When Fe2Pt3Mn (No. 12) is calculated with PET-OMat-S (machine-learned potential) (remark: not the ground state), the formation energy from the elements is -0.27 eV atom⁻¹.